RPBE on rescaled r2SCAN geometries run on tantalum disilicide [P6222, #180], freestanding (0001) thin film (t = 1.31 nm), at 300 K, for charge transport in the [11-20] direction in a slab of 6 atomic planes (remark: not checked against measurements) finished: ballistic conductance per width (Fermi level shifted by -0.2 eV) = 10.1 G₀/nm, ballistic conductance per width (Fermi level shifted by -0.1 eV) = 9.91 G₀/nm, ballistic conductance per width (Fermi level shifted by +0.1 eV) = 10.2 G₀/nm, ballistic conductance per width (Fermi level shifted by +0.2 eV) = 9.63 G₀/nm
RPBE on rescaled r2SCAN geometries run on tantalum monoarsenide [I41md, #109], freestanding (001) thin film (t = 1.17 nm), 8 atomic layers thick, inequivalent surfaces, Ta-terminated top covered by an ordered fluorine overlayer at 8.4 atoms nm⁻², T = 300 K, current ∥ the more conductive in-plane ⟨100⟩ axis (remark: not checked against measurements) finished: ballistic conductance per width (Fermi level shifted by -0.2 eV) = 6.65 G₀/nm, ballistic conductance per width (Fermi level shifted by -0.1 eV) = 6.58 G₀/nm, ballistic conductance per width (Fermi level shifted by +0.1 eV) = 4.91 G₀/nm, ballistic conductance per width (Fermi level shifted by +0.2 eV) = 4.20 G₀/nm
r2SCAN meta-GGA run on iridium monosilicide [Pnma, #62], freestanding (101) thin film (t = 0.83 nm), [010] transport at 300 K, 12 atomic layers, two Ir-terminated surfaces with an as-cut outer Ir–Si interlayer distance of 0.21 Å (remark: not checked against measurements; magnetic here, unlike the bulk, perhaps spuriously; functionals differ widely on its moments) finished: ballistic conductance per width = 6.50 G₀/nm, ballistic conductance per cross-sectional area = 0.606 ×10¹⁵ S/m², ratio to the bulk's ballistic conductance per area = 0.890, ratio to the bulk's conductivity (at the same constant relaxation time) = 0.684, share of the ballistic conductance in the majority spin channel = 57 %
r2SCAN meta-GGA run on zirconium trialuminide [I4/mmm, #139], freestanding (110) thin film (t = 0.42 nm), D0₂₃-type film of 3 atomic planes, Al termination on both sides, T = 300 K, I ∥ [1-10] (remark: not checked against measurements; partly reconstructed from the ideal cut) finished: ballistic conductance per width (Fermi level shifted by -0.2 eV) = 4.11 G₀/nm, ballistic conductance per width (Fermi level shifted by -0.1 eV) = 3.54 G₀/nm, ballistic conductance per width (Fermi level shifted by +0.1 eV) = 2.50 G₀/nm, ballistic conductance per width (Fermi level shifted by +0.2 eV) = 2.77 G₀/nm
r2SCAN meta-GGA run on palladium monosilicide [Pnma, #62], freestanding (010) thin film (t = 1.21 nm), at 300 K, for charge transport in the [001] direction in a slab of 7 atomic planes (remark: not checked against measurements) finished: ballistic conductance per width (Fermi level shifted by -0.2 eV) = 5.21 G₀/nm, ballistic conductance per width (Fermi level shifted by -0.1 eV) = 6.06 G₀/nm, ballistic conductance per width (Fermi level shifted by +0.1 eV) = 6.09 G₀/nm, ballistic conductance per width (Fermi level shifted by +0.2 eV) = 6.06 G₀/nm
r2SCAN meta-GGA run on Al3Ni2 [P-3m1, #164], freestanding (11-20) thin film (t = 0.8 nm), at 300 K, for charge transport in the [0001] direction in a slab of 4 atomic planes (remark: not checked against measurements) finished: ballistic conductance per width (Fermi level shifted by -0.2 eV) = 7.15 G₀/nm, ballistic conductance per width (Fermi level shifted by -0.1 eV) = 6.61 G₀/nm, ballistic conductance per width (Fermi level shifted by +0.1 eV) = 6.70 G₀/nm, ballistic conductance per width (Fermi level shifted by +0.2 eV) = 6.66 G₀/nm
RPBE on rescaled r2SCAN geometries run on cobalt monosilicide [P213, #198], freestanding (100) thin film (t = 3.07 nm), slab of 56 atomic layers ending in Co/Si on each side, both truncated 1.32 Å above the next Co/Si plane, 300 K, current flow along the in-plane <100> axis of higher conductance (remark: not checked against measurements; functionals differ widely on its moments; very sensitive to the Fermi level) finished: ballistic conductance per width (Fermi level shifted by -0.2 eV) = 11.4 G₀/nm, ballistic conductance per width (Fermi level shifted by -0.1 eV) = 8.07 G₀/nm, ballistic conductance per width (Fermi level shifted by +0.1 eV) = 5.61 G₀/nm, ballistic conductance per width (Fermi level shifted by +0.2 eV) = 5.89 G₀/nm
r2SCAN meta-GGA run on Ir [Fm-3m], free-standing 5.12 nm thick (111) film, 23 atomic layers, 300 K, current along [10-1] (remark: not checked against measurements) finished: ballistic conductance per width = 115 G₀/nm, ballistic conductance per cross-sectional area = 1.74 ×10¹⁵ S/m², ratio to the bulk's ballistic conductance per area = 0.869, ratio to the bulk's conductivity (at the same constant relaxation time) = 0.756
RPBE on rescaled r2SCAN geometries run on Al3Os2 [I4/mmm, #139], freestanding (110) thin film (t = 0.44 nm), at 300 K, for charge transport in the [1-10] direction in a slab of 2 atomic planes (remark: not checked against measurements) finished: ballistic conductance per width (Fermi level shifted by -0.2 eV) = 3.10 G₀/nm, ballistic conductance per width (Fermi level shifted by -0.1 eV) = 2.92 G₀/nm, ballistic conductance per width (Fermi level shifted by +0.1 eV) = 1.58 G₀/nm, ballistic conductance per width (Fermi level shifted by +0.2 eV) = 2.02 G₀/nm
PBEsol + non-self-consistent spin-orbit coupling on rescaled r2SCAN geometries run on niobium monophosphide [I41md, #109], freestanding (112) thin film (t = 0.66 nm), thickness: 6 atomic layers, non-equivalent faces, top termination: Nb, top-side adsorbate: N (ordered, 3.4 atoms/nm²), T = 300 K, J ∥ [1-10] (remark: not checked against measurements; functionals differ widely on its moments; very sensitive to the Fermi level) finished: ballistic conductance per width = 2.10 G₀/nm, ballistic conductance per cross-sectional area = 0.249 ×10¹⁵ S/m², ratio to the bulk's ballistic conductance per area = 3.86, ratio to the bulk's conductivity (at the same constant relaxation time) = 1.44, ratio to the clean film's ballistic conductance (along the same crystal direction) = 0.458
RPBE on rescaled r2SCAN geometries run on osmium [P63/mmc, #194], freestanding (0001) thin film (t = 1.08 nm), thickness: 5 atomic layers, top-side adsorbate: ordered N at 7.7 atoms/nm², temperature: 300 K, transport direction: [11-20] (remark: not checked against measurements) finished: ballistic conductance per width = 15.1 G₀/nm, ballistic conductance per cross-sectional area = 1.08 ×10¹⁵ S/m², ratio to the bulk's ballistic conductance per area = 0.920, ratio to the bulk's conductivity (at the same constant relaxation time) = 0.604, ratio to the clean film's ballistic conductance (along the same crystal direction) = 0.691
PBEsol on rescaled r2SCAN geometries run on TiAl [P4/mmm], free-standing 1.83 nm thick (110) film, indices of the four-atom cell, 13 atomic layers, both faces Al-terminated, 300 K, current along [001] (remark: not checked against measurements; functionals differ widely on its moments) finished: ballistic conductance per width = 14.3 G₀/nm, ballistic conductance per cross-sectional area = 0.611 ×10¹⁵ S/m², ratio to the bulk's ballistic conductance per area = 0.824, ratio to the bulk's conductivity (at the same constant relaxation time) = 0.715
r2SCAN meta-GGA run on rhenium [P63/mmc, #194], freestanding (10-10) thin film (t = 3.11 nm), 26 atomic planes, top and bottom Re-terminated and truncated 0.80 Å above the next plane, [1-210] transport at 300 K (remark: not checked against measurements) finished: ballistic conductance per width (Fermi level shifted by -0.2 eV) = 42.5 G₀/nm, ballistic conductance per width (Fermi level shifted by -0.1 eV) = 39.0 G₀/nm, ballistic conductance per width (Fermi level shifted by +0.1 eV) = 40.1 G₀/nm, ballistic conductance per width (Fermi level shifted by +0.2 eV) = 40.5 G₀/nm
RPBE on rescaled PBEsol geometries run on Ni [Fm-3m], free-standing 2.94 nm thick (100) film, 17 atomic layers, 300 K, current along [011] (remark: not checked against measurements) finished: ballistic conductance per width = 59.4 G₀/nm, ballistic conductance per cross-sectional area = 1.52 ×10¹⁵ S/m², ratio to the bulk's ballistic conductance per area = 0.875, ratio to the bulk's conductivity (at the same constant relaxation time) = 0.833, share of the ballistic conductance in the majority spin channel = 32 %
r2SCAN meta-GGA run on ScAl [Pm-3m], free-standing 3.1 nm thick (110) film, 13 atomic layers, 300 K, current along [1-10] (remark: not checked against measurements) finished: ballistic conductance per width = 15.3 G₀/nm, ballistic conductance per cross-sectional area = 0.382 ×10¹⁵ S/m², ratio to the bulk's ballistic conductance per area = 0.987, ratio to the bulk's conductivity (at the same constant relaxation time) = 0.831
RPBE on rescaled r2SCAN geometries run on tungsten monocarbide [P-6m2, #187], freestanding (0001) thin film (t = 0.71 nm), 5 atomic layers, W-terminated on both sides, ordered Cl adlayer of 6.8 atoms/nm² on the top surface, T = 300 K, transport along [11-20] (remark: not checked against measurements; the adsorbed atoms are so close that they probably repel and overlap) finished: ballistic conductance per width (Fermi level shifted by -0.2 eV) = 4.37 G₀/nm, ballistic conductance per width (Fermi level shifted by -0.1 eV) = 4.57 G₀/nm, ballistic conductance per width (Fermi level shifted by +0.1 eV) = 4.84 G₀/nm, ballistic conductance per width (Fermi level shifted by +0.2 eV) = 4.64 G₀/nm